First-principles data

diamond (Fd-3m) with 0.781% of the C atoms replaced by Bi (1.4×10²¹ cm⁻³), periodic array of neutral dopants, at the undoped r2SCAN lattice, no spin-orbit coupling
functional: LAK on r2SCAN geometries
remark: not checked against measurements; its carriers are neither clearly free nor bound
calculated change in E_g with doping (host-like valence edge to host-like conduction edge): -0.362 eV

hydroxylated wurtzite ZnO(0001), with 5.6 bridging OH per nm², C atom (bonded to H and 2 C; one of 4 alike) of intact adsorbed HfCp(NMe2)3, coverage 0.92 per nm²
functional: r2SCAN ΔSCF on r2SCAN+rVV10 geometries
remark: not checked against measurements; the slab has an unscreened polarization field; partly dissociated, with a bond stretched by over 18%; a bond of the surface opens
C 1s chemical shift ΔE_b against C with H, 2 C and Hf neighbours in HfCp(NMe2)3 vapour: -3.70 eV
initial-state part of the C 1s shift (relative to C bonded to H, 2 C and Hf in gaseous HfCp(NMe2)3): -2.62 eV
screening (final-state) part of the C 1s binding-energy shift vs. C bonded to H, 2 C and Hf in gas-phase cyclopentadienyltris(dimethylamido)hafnium: -1.08 eV

triclinic ordered GeSe₀.₇₅S₀.₂₅ [P1̄], Ta_Ge, an ordered alloy, on the 2i site with 1 S + 2 Se neighbours at a mean 2.53 Å
functional: HSE06
r_min(Ta–S), charge state q = +3: 2.21 Å
distance of the Ta atom from the lattice site, charge +3: 0.51 Å
r_min(Ta–S), charge state q = +2: 2.36 Å
distance of the Ta atom from the lattice site, charge +2: 0.49 Å
r_min(Ta–S), charge state q = +1: 2.47 Å
distance of the Ta atom from the lattice site, charge +1: 0.57 Å

the reaction cyclo[C(CH2O)CHCHCHCH]* → cyclo[C(CH2)CHCHCHCH]* + O* on Ir(100)
functional: optB88-vdW//rev-vdW-DF2
remark: the same calculation in rev-vdW-DF2 missed its lab check; the barrier may be too low, as DFT didn't follow the whole path
barrier height from the adsorbed reactant to the transition state: 0.78 eV

C diffusion along the coincidence interface of Mo(001) with TiN(001), matched at 8:9 surface cells, rotated by 45°, TiN strained by -0.7% and -0.7%
functional: PBEsol
remark: the same calculation in r2SCAN missed its lab check; an idealized interface
ΔE_seg (reference: most stable solute site in bulk Mo, negative = segregation favored): -2.29 eV

4H-SiC(0001) with one OH on every top-layer Si atom, ordered monolayer of the silanetriol C6H3F5O3Si (O-H* + R-Si(OH)3 → O-Si(OH)2R* + H2O, R = pentafluorophenyl), 3.49 molecules per nm², 2 per cell
functional: r2SCAN+rVV10 on rev-vdW-DF2 geometries
remark: not checked against measurements; on the hexagonally stacked one of this polytype's two terraces; the silanes aren't cross-linked
per-molecule reaction energy ΔE_r (from the uncoated surface and gaseous reactant, ΔE_r < 0 favorable): -0.51 eV

bulk InP (F-43m) in which B substitutes for 6.25% of the In (N_B = 1.2×10²¹ cm⁻³), periodic array of neutral dopants, at the undoped r2SCAN+rVV10 lattice, no spin-orbit coupling
functional: TASK on r2SCAN geometries
remark: not checked against measurements
rms electron–impurity matrix element times supercell volume at momentum transfer 1.07 Å⁻¹, 0.81 eV from the band edge: 48 eV Å³

zinc-blende GaP [F-43m], Sc on Ga's site, charge 0, atom: Ga with 4 P at 2.36 Å, 5.4 Å from the defect
functional: r2SCAN
ground-state partial charge on gallium from Bader analysis: 0.80 e
Ga Bader charge variation ΔQ with respect to the perfect lattice: 0.00 e

Pca2₁ Hf₀.₅Zr₀.₅O₂ with 3.12% Ga on cation sites and 1.56% F on anion sites, stress-free, one quasi-random Zr16Hf15GaO63F cell, single domain, axis 1 the long one and 3 along the polarization as counted from fluorite
functional: PBEsol
remark: not checked against measurements
elastic tensor component C44: 80 GPa
elastic tensor component C55: 81 GPa
elastic tensor component C66: 120 GPa

LiNbO3-type lithium metatantalate, Ag_Ta
functional: HSE06
ZPL energy for electron capture by the -2 charge state: 2.91 eV
relaxation energy for electron capture in charge state -2: 1.06 eV
mean phonon energy E_ph for capture of an electron by the -2 charge state: 81 meV
lower-bound Huang-Rhys factor for capture of an electron by the defect with charge -2: 13.0
classical electron capture barrier for charge state -2: 0.81 eV
PL peak position for radiative electron capture by the -2 charge state: 1.85 eV

gallium zinc oxide (amorphous, 1 Ga per 1 Zn), Ga atom (bonded to 4 O at 1.82 to 1.88 Å) (the 2nd highest in coupling of 3 such), defect-free, quenched sample 5
functional: HSE06 on r2SCAN geometries
remark: such values missed their lab check; a learned potential made the glass
⁷¹Ga quadrupole coupling constant (C_Q): 8.6 MHz

gaseous SiMe2(OEt), name: ethoxodimethylsilicon
functional: binary-encounter-Bethe (BEB) theory on G0W0 levels//ωB97X-D3(BJ)
remark: not checked against measurements
total electron-impact ionization cross section Q_ion(8 eV): 0.0813 Å²
total electron-impact ionization cross section Q_ion(10 eV): 0.399 Å²
total electron-impact ionization cross section Q_ion(12 eV): 0.895 Å²
total electron-impact ionization cross section Q_ion(15 eV): 2.46 Å²
total electron-impact ionization cross section Q_ion(20 eV): 6.45 Å²
total electron-impact ionization cross section Q_ion(30 eV): 12.2 Å²